Computed values

Ge2BiIn3Te8 in Pm, No. 6; DFT-LDA; electronic DOS in a window of about ±0.4 eV centered on the Fermi energy 0.573 states/eV per atom
WPtPd in Imm2, No. 44, -1.2% biaxial strain parallel to (001); GGA-PBEsol; average volume per atom 14.6 Å³ per atom
CdHgSSe in P3m1, No. 156; GGA-PBE; lowest ω_opt(Γ) (< 0 if imaginary) 27.91 cm⁻¹
NbN in Fm-3m, No. 225; r²SCAN (remark: doubtful: it includes the strain energy of another functional's geometry); E_form -1.15 eV atom⁻¹ [experiment: NbN (phase not stated): formation enthalpy = -56.2 kcal/mol, or -1.22 eV/atom (298 K)]
TaWSe4 in P-3m1, No. 164, under uniaxial strain of +0.8% in the [1-100] direction; PBE+D3(BJ); lattice parameter a 3.372 angstrom; c-axis length 25.40 angstrom; density 9.086 g cm⁻³; mean nearest-neighbour distance 2.565 angstrom; minimum distance from W to its nearest neighbors 2.549 angstrom; first-shell W bond distance (max.) 2.556 angstrom [experiment: unstrained W0.50Ta0.50Se2 (alloy, CdCl2 type, R-3m): density = 8.999 g/cm³ (powder, X-ray density)]
Ta2C3 in Pnma, No. 62; PET-OMAD-S (machine-learned potential); E_form -0.20 eV atom⁻¹
wurtzite InAs in P63mc; revPBE; lowest ω_opt(Γ) (< 0 if imaginary) 40.38 cm⁻¹
GaScBN3 in P3m1; r²SCAN; conduction-band effective mass 0.95 m0
HfSSe, sheet; DFT-LDA (remark: without LO-TO splitting); maximum zone-center phonon frequency (no LO-TO splitting) 313 cm⁻¹
Sn4S5Se3 in P3m1, No. 156, under biaxial strain of -1.5% in the (0001) plane, other dimensions fixed; PBE+D3(BJ) (remark: doubtful: the gap is so narrow that the bands may be inverted); directionally averaged hole effective mass (harmonic mean) 0.560 m0
P, nanosheet, biaxial in-plane strain ε = +1.6%; SevenNet-l3i5 (machine-learned potential) (remark: without LO-TO splitting); maximum zone-center phonon frequency (no LO-TO splitting) 422 cm⁻¹
PbSiC2 in P3m1, No. 156, same cell size and shape as SnSiC2; GGA-PBEsol; mean nearest-neighbour distance 1.932 angstrom; average distance from the Pb site to its 4 nearest neighbors 2.153 angstrom